DFT results

At the DD-PBE0 on HSE06 geometries level, the vacancy–Hf complex (V_Al–Hf_Al) in θ-Al2O3 (charge -1, spin 1/2, on the Al site with 4 O at a mean 1.77 Å and the Al site with 6 O at a mean 1.93 Å, about Cs symmetry, nucleus: Al with 4 O at 1.75 to 1.80 Å, 3.13 Å from the atom with the most spin, mean of 2 alike) shows a ²⁷Al quadrupolar coupling constant of 5.68 MHz and a net unpaired spin inside the atomic Voronoi polyhedron of -0.001 electrons.
According to PBEsol on HSE06 geometries, the Mg–Ge complex (Mg_Al–Ge_Al) in AlN (charge +1, spin 1/2, about Cs symmetry, nucleus: Al with 4 N at 1.87 to 1.91 Å, 1.91 Å from the atom with the most spin) has a ²⁷Al quadrupolar coupling constant of 4.25 MHz and a net unpaired spin inside the atomic Voronoi polyhedron of 0.001 electrons.